YbNi2As2 (I4/mmm) / hybrid DFT (HSE06) / calculated E_gap 0.00 eV
Co6SiGe3 (Cm), -3.6% uniaxial strain along [001], other dimensions held / DFT (r2SCAN) / calculated E_gap 0.00 eV
UCd2P2O10 (C2/m, #12) / DFT (r2SCAN) / calculated E_gap 1.85 eV
ordered MgS0.5Te0.5 (Pmc2_1, #26) / r2SCAN50 / calculated E_gap 5.32 eV
Ti6Y2N (P-3m1, #164), on the lattice of Ti6In2N / HSE03 / calculated E_gap 0.00 eV
Sn4GeSiC2 (Pm) / DFT (PBEsol) / calculated E_gap 0.00 eV
Y3Ir3Sn (Cmcm), on the lattice of Y3Co3Sn / DFT (PBEsol) / calculated E_gap 0.00 eV
Mg2Fe2Ge2N (C2/m, #12), +1.5% biaxial strain in the (010) plane / DFT (r2SCAN) / calculated E_gap 0.00 eV
ordered Zr0.5Ti0.5SiSe (P4mm, #99) / hybrid DFT (HSE06) / calculated E_gap 0.00 eV
C4H6AuF6N2P (Pa-3, #205), +2% uniaxial strain along [110], other dimensions held / r2SCAN+D3(BJ) (remark: doubtful: the cells may differ in a second way, such as a distortion that only some of them made, so their differences needn't come from the stated change) / calculated E_gap 4.99 eV
SrTiO3 (strontium titanium oxide) (P4mm, #99) / hybrid DFT (HSE06) / calculated E_gap 3.36 eV; vs experimental value: SrTiO3 (perovskite): band gap = 3.2 eV (n-type anode, band-gap light photon energy)
V3B2 (P4/mbm, #127), +0.8% biaxial strain in the (001) plane / hybrid DFT (HSE06) / calculated E_gap 0.00 eV; vs experimental value: unstrained V3B2 (P4/mbm): band gap = 0 eV (metallic, no gap)